DFT results

Compound, Symmetry, Method, Heat of formation [eV/atom], observed
Y3Pd, Pnma, DFT-r2SCAN, -0.48, -
BeGeP2, I-42d, DFT-HSE06, -0.35, -
MgCu2-type BaRh2, -, r²SCAN+rVV10, -0.16, -
Mg2TiO4, C2/m, DFT-r2SCAN, -3.04, "Mg2TiO4 (Fd-3m): formation enthalpy -2163.3 kJ/mol, or -3.203 eV/atom (298 K)"
BaBe2N2, I4/mcm, DFT-r2SCAN, -1.15, -
Ta2Mo2C3, C2/m, DFT-r2SCAN, -0.41, -
BiMg2O2(AsO4), Cmcm, DFT-HSE06, -1.94, -
Ag2CdGeS4, Pna21, DFT-HSE06, -0.46, -